DFT results

W diffusion along the Σ3 (111)[1-10] symmetric tilt grain boundary in fcc Rh | r2SCAN (remark: this method missed its lab check) | energy of substitutional W relative to the lowest-energy W configuration there 0.00 eV | energy of the W–vacancy pair on the Rh lattice sites above the W ground-state configuration there 1.47 eV